First-principles data

| Formula | Space group | System | measured | Theory | Remark | Surface formation energy [J/m2] |
|---|---|---|---|---|---|---|
| Sn4PoSe3 (310) surface | Pm-3m | - | - | r2SCAN+rVV10 | perhaps lowered by a distortion | 0.26 |
| CsNdHgTe3 | Cmcm | (010) surface | - | r2SCAN+rVV10 | - | 0.27 |
| Fe32AsSe8S23 (001) surface | Cm | - | - | r²SCAN | - | 0.04 |
| TiO2 (titanium(IV) oxide) | I-42d | (310)-oriented surface | TiO2 (rutile, P42/mnm): mean surface energy = 2.2 J/m² (calorimetry) | r²SCAN | - | 1.06 |
| PdF4 | Fdd2 | (010) surface | - | r²SCAN | - | 0.38 |
| Ti5VNi4 (110) surface | P4/m | - | - | r²SCAN | - | 2.26 |
| Co8Ni3Pt5 (112) surface | P4/mmm | - | - | r²SCAN | - | 2.13 |
| Fe5Si3 (001) surface | Cmmm | - | - | r²SCAN | - | 2.12 |
| V5Fe10Ga4Si | I4/m | (110) surface | - | r²SCAN | - | 2.43 |
| Ta24Os5Au3 (100) surface | C222 | - | - | r²SCAN | - | 2.98 |
| Ag2ScInTe4 | I-4 | (101) surface | - | r²SCAN | may be polar | 0.37 |
| Li2Sn3S4 | R-3m | (10-14) surface | - | r2SCAN+rVV10 | perhaps lowered by a distortion | 0.17 |